Formula	Symmetry	Case	Method	Result
Ta₅W₂VC₈	Cm, No. 8	neutral vacancy on the carbon sublattice (v_C) (next to 3 Ta and 3 W), 48-atom supercell	PBEsol	DOS near EF (about ±0.4 eV) 0.382 states/eV per atom
SrLaCoH₆	F-43m, No. 216	palladium dopant on a cobalt site (Pd_Co), 1 out of 8	LDA	DOS near EF (about ±0.4 eV) 0.365 states/eV per atom; degree of spin polarisation around EF 0.73 %; net spin magnetization integrated over the cell 1.097 μ_B; largest atomic spin magnetic moment 0.413 μ_B
Ti6AlSn	P-3m1	-	r2SCAN	DOS near EF (about ±0.4 eV) 0.972 states/eV per atom
PtCu₆Zn	P4/mmm, No. 123	neutral vacancy on the copper sublattice (V_Cu) (site 1 of 2), 32-atom supercell	BEEF-vdW	DOS near EF (about ±0.4 eV) 0.282 states/eV per atom
YPd₆Sb₄	P-6m2, No. 187	-	HSE06	DOS near EF (about ±0.4 eV) 0.332 states/eV per atom
TiNb2Ru6Al3	C2/m	-	EV93	DOS near EF (about ±0.4 eV) 0.497 states/eV per atom
Sr3Mg2Au4Ga2	P-3m1	neutral Ga-on-Mg antisite, 33-atom cell	HSE06	DOS near EF (about ±0.4 eV) 0.458 states/eV per atom
Y₄Ni₃PdAs₄	Pmm2, No. 25	-	PBEsol	DOS near EF (about ±0.4 eV) 0.420 states/eV per atom